## Al4CuCdO8 (F-43m)
LDA results
net spin moment: 0.07 μ_B/atom

## GeCrTe3, two-dimensional crystal, +1.6% in-plane biaxial strain
rSCAN results
net spin moment: 0.60 μ_B/atom